Formula & Symmetry & System & Functional & Remark & Result & lab value \\
\hline
trigonal CoNiCu$_2$Al$_6$ & P3m1, trigonal & (11$\bar{2}$0) slab, film 8.1 angstroms in thickness & DFT (PBEsol) & - & work function 4.69 eV & - \\
CrAlB3 & Cm & (010) surface, 5.9 Å film & DFT (PBEsol) & doubtful & mean distance to the nearest neighbour 1.874 Å; distance between the film's outermost nuclei 4.776 Å; shortest distance between two atoms 1.657 Å & - \\
ordered BiSbSe$_{0.5}$TeS$_{1.5}$ & - & free-standing 2D crystal & DFT (PBE) & - & ionization energy 5.36 eV & - \\
alpha-tantalum hemicarbide & P$\bar{3}$m1, trigonal & (10$\bar{1}$0) slab, film 13.4 angstroms in thickness & DFT (PBEsol) & - & work function 3.72 eV & - \\
cubic perovskite CsCdF3 & Pm-3m & - & PET-MAD-S 1.6 (machine-learned potential) & - & bulk modulus 62 GPa & bulk modulus = 63.31 GPa (cubic perovskite, 298 K, adiabatic, from single-crystal elastic constants, ultrasonic pulse) \\
tungsten (W) & - & - & r2SCAN meta-GGA & - & density of states within about 0.4 eV of the Fermi level 0.410 states/eV per atom & - \\
TiNiSi & P4/nmm & (100) surface, 5.4 Å film & MACE-MPA-0 (machine-learned potential) & - & surface energy 2.32 J/m2 & - \\
tetragonal diindium pentatelluride (In$_2$Te$_5$) & I4/m, tetragonal & (100) slab, film 4.0 angstroms in thickness & DFT (PBEsol) & - & surface energy 0.37 J/m2 & - \\
NaYF4 & R-3m & (11-20) surface, 7.7 Å film & r2SCAN meta-GGA & - & electron affinity 0.82 eV & - \\
MoAsBr & - & free-standing 2D crystal & DFT (PBEsol) & doubtful & ionization energy 5.98 eV & - \\
tetragonal bismuth oxyselenide (Bi$_2$O$_2$Se) & I4/mmm, tetragonal & neutral H interstitial, supercell size: 25 atoms, reference: pure elements & DFT (PBEsol) & - & defect formation energy 1.00 eV & - \\
monoclinic ordered Sb$_2$Se$_{1.5}$Te$_{1.5}$ & Pm, monoclinic & free-standing 2D crystal, number of layers: 2 & DFT-LDA & doubtful & ionization energy 4.82 eV & - \\